Simulation summary

When Ba2AlAsO6 (Fm-3m) is calculated with HSE, the frequency of the lowest Γ-point optical mode (negative values denote imaginary frequencies) is 154.2 cm⁻¹.
We ran GGA-PBEsol on CrB-type TaB and found that its frequency of the lowest Γ-point optical mode (negative values denote imaginary frequencies) is 171.3 cm⁻¹, its dimensionless electron–phonon coupling λel-ph is 0.237 and its mean free path of electrons at 300 K is 17.95 nm.
We ran GGA-PBEsol on Heusler FeCo2Ge (Fm-3m) ([111] axis strained by +1.6%, remaining dimensions unchanged) and found that its frequency of the lowest Γ-point optical mode (negative values denote imaginary frequencies) is 197.3 cm⁻¹.
When SrLiIn4Pd2 (Immm) is calculated with PET-OMat-S (machine-learned potential), the frequency of the lowest Γ-point optical mode (negative values denote imaginary frequencies) is 70.45 cm⁻¹.